La2NiPdCu [No. 11] was studied in r²SCAN, where its La 5d contribution to N(E_F) in states per eV per La atom equals 0.91, its La 4f contribution to N(E_F) in states per eV per La atom equals 0.082, its Ni 3d contribution to N(E_F) in states per eV per Ni atom equals 0.43, its Pd 4d contribution to N(E_F) in states per eV per Pd atom equals 0.14 and its Cu 3d contribution to N(E_F) in states per eV per Cu atom equals 0.084.